First-principles data

Ho2CoIn8 [P4/mmm, no. 123] by r²SCAN → d_NN(Co–In) 2.69 Å, In–In nearest-neighbor distance 2.87 Å, d_NN(Ho–In) 3.21 Å
Ba3Au2 [R-3, no. 148] by r²SCAN → d_NN(Ba–Au) 3.35 Å
Y8Cu7MgO20 [P1, no. 1] by r2SCAN+U → d_NN(Cu–O) 1.92 Å, d_NN(Mg–O) 1.98 Å, d_NN(Y–O) 2.20 Å
Zr3Ti3Au2 [Pmm2] by r²SCAN → Ti–Ti nearest-neighbor distance 2.61 Å, d_NN(Zr–Ti) 2.61 Å, Zr–Zr nearest-neighbor distance 2.64 Å, d_NN(Ti–Au) 2.93 Å, d_NN(Zr–Au) 2.94 Å
Sc4AuSnC2 [P-6m2, no. 187] by r²SCAN → d_NN(Sc–C) 2.29 Å, d_NN(Sc–Au) 2.91 Å, d_NN(Sc–Sn) 3.16 Å
Ni12AlSi3 [P4/mmm, no. 123] by r²SCAN → d_NN(Ni–Si) 2.42 Å, Ni–Ni nearest-neighbor distance 2.44 Å, d_NN(Ni–Al) 2.46 Å
CaSnB [P-6m2, no. 187] by r²SCAN → d_NN(Sn–B) 2.27 Å, d_NN(Ca–B) 3.20 Å
Zr3Zn [Pm-3n, no. 223] by r²SCAN → Zr–Zr nearest-neighbor distance 2.74 Å, d_NN(Zr–Zn) 3.07 Å